First-principles data

Compound  Space group  System  Functional  Remark  Result
Ag₆SnSO₈  I4₁/amd  -  PBEsol  -  ΔEf -0.7 eV atom⁻¹
Sr₄Au₂N  I4/mmm  (100) face, 5.1 Å thin film  rev-vdW-DF2  doubtful: it includes the strain energy of another functional's geometry  surface energy 0.5 J/m2